Simulation summary

r2SCAN predicts that the (110) face of cubic perovskite RbPaO3 has a surface formation energy of 1.06 J/m².
r2SCAN predicts that the (211) face of Ac2MgNi2 (space group No. 127) (spin polarisation off) has a surface formation energy of 0.86 J/m².
r2SCAN gives the (11-21) face of ZrIrSn (space group No. 189) a surface formation energy of 1.40 J/m².
r²SCAN+rVV10 gives the (10-11) face of AlB2-type ThNi2 (spin polarisation off) a surface formation energy of 1.54 J/m².
r2SCAN gives the (0001) surface of Cs2Pt3CdTl4 (space group R-3m) a surface formation energy of 0.06 J/m².
r2SCAN predicts that the (110) face of cubic perovskite AgMgF3 (remark: perhaps lowered by a distortion) has a surface formation energy of 0.69 J/m².
PBE gives the (001) surface of CsNi5InSe2 (space group P4/mmm) (another cut, no spin) a surface formation energy of 0.53 J/m².
r2SCAN gives the (10-1) face of ReP2 (space group No. 12) a surface formation energy of 1.13 J/m².